DFT results

Zr2Pt3Zn [#99] was studied in DFT-r2SCAN, where its cell volume per atom equals 17.4 Å³/atom.